Calculated properties

| formula | symmetry | method | calculated band gap [eV] |
|---|---|---|---|
| Si$_{2}$Se$_{3}$S | #8 | HSE | 2.90 |